Task: estimate the r2SCAN+rVV10 result for hexagonal Ca₂PtInGaAs₃(112̄2) surface (#187).
Answer: work function φ 4.07 eV

Task: estimate the r2SCAN+rVV10 result for the (110) surface of NbRhGe (F-43m).
Answer: work function φ 4.30 eV

Q: What does r2SCAN+rVV10 give for the (201) surface of ZnGaAl2 (P4/mmm)?
A: The work function φ is 4.32 eV.

Task: estimate the r²SCAN result for the (11-22) surface of BaCuAg (P-6m2).
Answer: work function φ 2.60 eV